We ran HSE06 ΔSCF on r2SCAN geometries on a Zn atom (neighbours O at 1.93, 1.95 and 1.99 Å; H at 1.72 Å; nearest metal Zn at 2.85 Å; 1.72 Å from the defect) at an O vacancy holding one H (charge -1; as H on metal; the missing O was bonded to 2 In and 2 Zn; nearest metals Zn at 2.1 Å, In at 2.2 Å, In at 2.3 Å, Zn at 2.3 Å and Ga at 3.4 Å) in low-density amorphous structure of InGaZnO4 at 5.24 grams per cubic centimetre (remark: not checked against measurements; a learned potential made the glass; it may ionize in a larger cell; metals trap two of the electrons, and in HSE06 such forms are almost never as stable as charge +1; without the cell's charged background, about 0.2 eV higher per unit of positive charge) and found that its zinc 2p core-level binding energy minus its mean value in the film without defects is -0.15 eV.